Computed values

[r2SCAN] orthorhombic Mn2FeNi in Pmm2, orthorhombic, under 4 GPa (remark: without LO-TO splitting): highest zone-center phonon = 342 cm⁻¹
[r2SCAN] Cu4GaAl3 in P4/mmm: volume = 13 Å³ per atom
[SevenNet-0 (machine-learned potential)] monoclinic AlGa2AsO7 in Cm, monoclinic (remark: without LO-TO splitting): highest zone-center phonon = 951 cm⁻¹
[r2SCAN] monoclinic Mg2Nb2O7 in C2/m, monoclinic: calculated band gap = 3.9 eV
[PBEsol] orthorhombic RuAl2 in Fddd, orthorhombic, (100) biaxial strain, ε = +1%: lowest optical phonon at the zone centre (negative if imaginary) = 133.2 cm⁻¹
[r2SCAN] monoclinic TlSbCl6 in C2/m, monoclinic: bulk modulus = 9 GPa
[PBEsol] rhombohedral KNa2InCl6 in R-3, rhombohedral: calculated band gap = 3.7 eV
[WC] hexagonal lithium zinc arsenide in P63/mmc, hexagonal: hole mass (harmonic mean over directions) = 0.150 m_e
[HSE06] tetragonal Cs2HgSnSe4 in I-4, tetragonal: calculated band gap = 1.8 eV
[r2SCAN] InGa5Sb6 in P3m1, -3% biaxial strain in the (10-10) plane, other dimensions held (remark: without LO-TO splitting): highest zone-center phonon = 238 cm⁻¹
[HSE06] orthorhombic Fe3NiCo2 in Cmmm, orthorhombic (remark: doubtful: the cell isn't fully relaxed): volume = 12 Å³ per atom
[PBEsol+DMFT] NiRh2Al3 in P-3m1: largest lasting moment of a d shell in the paramagnet = 0.118 μB, largest instantaneous moment of a d shell = 1.104 μB, mass enhancement of the quasiparticles = 1.174